Task: estimate the DFT (PBE) result for the (001) surface of FeSi-type RuSi [P213] (7.1 Å film).
Answer: WF 4.68 eV